Calculated properties

4H-CSi (space group P63mc, hexagonal), Ni_Si, 4H, Si(h) site, charge state -1, 3 unpaired electrons
functional: r2SCAN
on-site force constant of Ni (softest direction): 14.7 eV/Å²
on-site force constant of Ni (intermediate direction): 14.9 eV/Å²
on-site force constant of Ni (stiffest direction): 14.9 eV/Å²

the reaction C2H4* → 2 CH2* on Ni(111)
functional: r²SCAN+rVV10//rev-vdW-DF2
remark: not checked against measurements
reaction energy (each species adsorbed separately): 0.50 eV

W(110)-(2×1)-O (0.5 ML, threefold hollow sites), reaction BuSH → SBu* + H* (by S-H scission, with the H going to the surface's O; BuSH = butanethiol), 1.13 nm² supercell
functional: r²SCAN+rVV10
remark: not checked against measurements
reaction energy (from the separated reactants to the adsorbed products): -1.65 eV

amorphous oxide with a metal composition of In:Ga:Zn = 3:1:1, In atom (bonded to 5 O; 2.87 Å from the defect) at an O vacancy holding one H (charge +1; as H on metal; the missing O was bonded to 3 In and 1 Ga; nearest metals Ga at 2.0 Å, In at 2.3 Å, In at 2.4 Å, In at 2.5 Å and In at 2.9 Å)
functional: r2SCAN
remark: such values missed their lab check, which had only other elements; a learned potential made the glass
quadrupole coupling C_Q of ¹¹⁵In: 188 MHz
field-gradient asymmetry η: 0.51

Σ21 coincidence site lattice (4-21)[11-2] symmetric tilt boundary in face-centred cubic Au
functional: PBEsol
remark: not checked against measurements
work of separation: 1.98 J/m²

wurtzite AlN doped with 16.7% Gd on the cation sites, (0001) growth plane, -1% biaxial strain, one quasi-random Al40Gd8N48 simulation cell, free of domain walls
functional: LDA
remark: the same calculation in r2SCAN+rVV10 missed its lab check
piezoelectric constant d33,f of a clamped film (along its normal): 5.02 pm/V

the gas-phase dissociative ionization e⁻ + SiF3(Me-amd) → SiF3 + Me-amd⁺ (rearranged) + 2 e⁻, Me-amd: N,N'-dimethylacetamidinato
functional: PBE0-D3(BJ)//ωB97X-D3(BJ)
remark: not checked against measurements
thermochemical threshold energy at 0 K: 12.77 eV

the gas-phase dissociative ionization e⁻ + SeH(NHMe) → Se(NHMe) + H⁺ + 2 e⁻
functional: ωB97M-V//ωB97X-D3(BJ)
remark: not checked against measurements
thermochemical threshold energy at 0 K: 16.19 eV

atomic Cl adsorbed on Ni/Si-terminated NiSi(111) precovered with 1.9 (Cp) per nm², 1.54 nm² cell
functional: rev-vdW-DF2
remark: this method missed its lab check on clean surfaces; the clean surface's cell may differ in width
change in adsorption energy from the clean surface (positive if weaker): -0.13 eV

monoclinic HfO2 (space group P21/c, monoclinic), V_O–Nb_Hf center, O site with 4 Hf ligands, mean bond length 2.20 Å, net spin moment 2 μB when the charge is -1 and 1 μB when it is -2
functional: r2SCAN
remark: such barriers missed their lab check, and real ones can be far lower
classical capture barrier from the configuration-coordinate curves (electron capture at charge -1): 0.14 eV

the aqueous cleavage of the Ti-O bond of Ti(OH)3-OTi(OH)3 (a cluster model of TiO2) by NH2OH (by its O), 3 further explicit waters, etchant at 1 mol/L, an alternative to the lowest path found, a path on which the metal first binds the new group
functional: ωB97M-V/C-PCM//B3LYP-D4
remark: this method missed its lab check; the metal has fewer neighbors than in many solids, so may react far more easily than its film; the metal may hold too few waters; ωB97M-V's barriers on metals are below measured ones; forms with a further bridge, which can be much lower, were left out
Gibbs energy barrier at 25 °C (largest rise from the reactants or any minimum reached first): 48.0 kJ/mol

a-TiO2 slab with 4.1 surface OH per nm², reaction O-H* + MoO2Cl2 → O-MoO2Cl* + HCl at a full inhibitor layer of butanethiol (bound by BuSH + OH* → C4H9S* + H2O; 2.7 per nm²), less one molecule per cell,, 1.46 nm² supercell
functional: HSE06-D3(BJ)//r²SCAN+rVV10
remark: not checked against measurements; one patch of a glass that a learned potential made
transition-state energy (relative to the separated reactants): -0.45 eV
activation barrier (from the adsorbed state): 1.05 eV
shift of the transition-state energy by the inhibitor (inhibited less uninhibited surface, each at its best site): 0.62 eV
reaction energy (from the separated reactants to the adsorbed products): -0.78 eV
reaction energy (from the separated reactants to the separated products): -0.54 eV